Simulation summary

Formula; Symmetry; Functional; Result
barium zirconium borate; R3̄; r²SCAN; "hole mass (in the ab plane) 2.4 m_e; hole mass (along c) 12 m_e"
C₉H₁₄BrNO; Cc; r2SCAN+rVV10; "hole mass (normal to the bc plane) 6.7 m_e; hole mass (along c) 19 m_e; hole mass (along b) 22 m_e"
W₂AgBaO₈; P1̄; r²SCAN; "hole mass (at 8° from [110]) 0.31 m_e; hole mass (at 6° from [1−10]) 1.6 m_e"
MgTbCsTe₃; Cmcm; r2SCAN+rVV10; "hole mass (along a) 0.24 m_e; hole mass (along c) 1.5 m_e; hole mass (along b) 2.6 m_e"
Tb₃PmNa₄Te₈; R3̄m; r2SCAN+rVV10; "hole mass (in the ab plane) 0.38 m_e; hole mass (along c) 2.2 m_e"
Y₂SmLi₃S₆; C2/m; r²SCAN; "hole mass (normal to the ab plane) 0.45 m_e; hole mass (along a) 2.3 m_e; hole mass (along b) 2.3 m_e"
Mn₄OF₆; P4₂/nmc; r2SCAN+U; "hole mass (in the ab plane) 5.8 m_e; hole mass (along c) 9.8 m_e"
Tl3YI6; C2; r2SCAN+rVV10; "hole mass (along b) 0.49 m_e; hole mass (at 4° from the normal to the bc plane) 0.60 m_e; hole mass (at 4° from c) 1.4 m_e"